Simulation summary

formula, symmetry, case, functional, result
ordered Sc₀.₅Ga₀.₅N, R3̄m, "+1% biaxial strain in (101̄0), no Poisson relaxation", optB88-vdW, calculated electronic band gap 1.53 eV
ε-CoSi, -, uniaxial strain ∥ [001]: +1%, MACE-MPA-0 (machine-learned potential), total energy per atom referenced to zero strain 1.048 meV atom⁻¹; uniaxial stress (tension positive) 3.083 GPa